Computed values

- (110) Pd5Sn surface [No. 67], 4.5 Å film: WC work function 5.09 eV